Calculated properties

## gas-phase reaction MoOBr4 + NH3 → MoOBr3(NH2) + HBr
transition-state theory on r2SCAN-D4//ωB97M-V results
remark: not checked against measurements; the saddle lies below the separated products; the program warned about an electronic state; the barrier from the reactants' complex may be much higher
log10 of the pseudo-first-order rate coefficient (s⁻¹) at 200 °C under 100 Pa of the co-reactant: -0.5
log10 of the pseudo-first-order rate coefficient (s⁻¹) at 300 °C under 100 Pa of the co-reactant: 0.0
log10 of the pseudo-first-order rate coefficient (s⁻¹) at 400 °C under 100 Pa of the co-reactant: 0.4